Calculated properties

Crystal  Symmetry  Theory  Lattice constant a [Å]  Lattice constant b [Å]  Lattice constant c [Å]  Density [g/cm³]  Mean distance to the nearest neighbour [Å]  Mean distance from Pt to its 12 nearest neighbours [Å]
Pt2In  P-1, #2  DFT (r2SCAN)  4.123  4.889  5.683  16.72  2.781  2.871